DFT results

Compound  Space group  System  Method  Remark  Result
amorphous InGaZnO_x (In/Ga/Zn molar ratio 1/1/2)  -  O atom (bonded to 2 In and 2 Zn; 3.68 Å from the defect) at interstitial H (charge +1; as a hydroxyl; nearest metals Zn at 2.3 Å, In at 2.6 Å, In at 2.8 Å, Ga at 2.8 Å and Zn at 3.3 Å)  HSE06 on r2SCAN geometries  such values missed their lab check; a learned potential made the glass  NQCC C_Q for ¹⁷O -2.67 MHz
β-silicon nitride  -  point defect K_Si  HSE06  this charge state isn't settled  nearest-neighbour distance dNN of K (neighbour: N), charge -2 2.43 Å; magnitude of the K displacement from its lattice site for defect charge -2 2.31 Å; nearest-neighbour distance dNN of K (neighbour: N), charge -3 2.40 Å; magnitude of the K displacement from its lattice site for defect charge -3 2.32 Å
reaction Me-amd* + HI* → HMe-amd* + I* on Ru(0001)  -  HMe-amd: N,N'-dimethylacetamidine, Me-amd: N,N'-dimethylacetamidinate  RPBE//rev-vdW-DF2  not checked against measurements  energy change of the surface reaction, each species adsorbed on its own -1.81 eV
amorphous InGaZnO_x (In/Ga/Zn molar ratio 2/2/1)  -  O atom (bonded to 1 In, 2 Ga and 1 Zn at 1.93 to 2.18 Å), pristine, quenched model 3  LAK on r2SCAN geometries  such values missed their lab check; a learned potential made the glass  NQCC C_Q for ¹⁷O 2.96 MHz
gas-phase reaction Ag(mmp) → Ag + mmp  -  mmp: 1-methoxy-2-methyl-2-propoxo  CCSD(T)//PBE0-D3(BJ)  not checked against measurements  bond dissociation energy at 298 K (as an enthalpy) 219.2 kJ/mol
Si4O5N2 (amorphous)  -  one HF molecule, bottleneck site of one cell, centred 2.16 Å from the nearest atom of the original gas-free glass, encircled by 6 Si, 3 N and 3 O ring atoms, nearest contact hydrogen to nitrogen at 1.48 Å  r2SCAN+rVV10  not checked against measurements; a learned potential made the glass; for the intact gas, which may also react with the glass  Ea for permeation (highest transition state on the easiest route through the glass vs. the free gas) 0.59 eV; diffusion barrier (highest point on the lowest-barrier path through the glass, relative to the lowest-energy site) 1.26 eV; ZPE correction to the permeation barrier 0.08 eV
an O vacancy with added H near the interface of amorphous HfO2 on amorphous InGaZn4O7  -  2.7 Å into the amorphous InGaZn4O7 from interface 1  HSE06  one site in one model; includes a wider rearrangement of the stack; a lower structure may be missing; the passivant doesn't stay bonded at the defect; not checked against measurements  binding energy Eb referenced to an isolated H atom, positive for a bound state, for the Fermi level at the valence band maximum of amorphous InGaZn4O7 5.16 eV; energy gain on capture of a free H atom (positive if bound), Fermi level at the centre of the a-InGaZn4O7 gap 3.92 eV; energy released on binding a free H atom, with the Fermi level at the conduction-band minimum of amorphous InGaZn4O7 2.69 eV
alpha-molybdenum disilicide  -  point defect Sc_Mo  r²SCAN  not checked against measurements  minimum principal component of the elastic dipole tensor (positive = expansive) 7.1 eV; median of the three elastic dipole tensor eigenvalues (positive when the crystal tends to expand) 7.1 eV; maximum eigenvalue of the elastic dipole tensor Pij (positive = expansive) 14.6 eV
gas-phase protolysis Ni(CH2CHCH2)Cp + N2H4 → Ni(NH2NH)Cp + CH3CHCH2  -  -  transition-state theory with Eckart tunneling on PW6B95-D3(BJ)//ωB97X-D3(BJ)  the same calculation in ωB97M-V missed its lab check on rates  base-10 logarithm of the limiting high-pressure rate constant k∞ in cm³ molecule⁻¹ s⁻¹ at 100 °C -24.6; base-10 logarithm of the limiting high-pressure rate constant k∞ in cm³ molecule⁻¹ s⁻¹ at 200 °C -22.5; base-10 logarithm of the limiting high-pressure rate constant k∞ in cm³ molecule⁻¹ s⁻¹ at 300 °C -21.1; base-10 logarithm of the limiting high-pressure rate constant k∞ in cm³ molecule⁻¹ s⁻¹ at 400 °C -20.0
the gas-phase dissociative ionization e⁻ + BMe2(OH2) → BMe2 + H2O⁺ + 2 e⁻  -  -  B2GP-PLYP-D3(BJ)//ωB97X-D3(BJ)  not checked against measurements  0 K thermochemical limit for the reaction 12.62 eV
β-gallium(III) oxide  C2/m, monoclinic  N_O-N_O associate, charge -1, spin 1/2, on the O site with 3 Ga at a mean 1.87 Å and the O site with 3 Ga at a mean 1.87 Å, about C2h symmetry, nucleus: O with 3 Ga at 1.84 to 1.95 Å, 3.15 Å from the atom with the most spin, mean of 2 alike  HSE06  this charge is never the stable one  ¹⁷O hyperfine coupling (Axx + Ayy + Azz)/3 -1.66 MHz; ¹⁷O axial hyperfine parameter b with A∥ = a + 2b -1.53 MHz; ¹⁷O quadrupole coupling constant 6.61 MHz; asymmetry parameter η 0.04; Voronoi atomic spin population ρ 0.009 electrons; spin-up minus spin-down p occupation in the atom's PAW sphere 0.007 electrons
gas-phase dissociative ionization e⁻ + ZnMe(NCO) → ZnMe⁺ + NCO + 2 e⁻  -  -  ωB97M-V//ωB97X-D3(BJ)  not checked against measurements  0 K thermochemical limit for the reaction 11.85 eV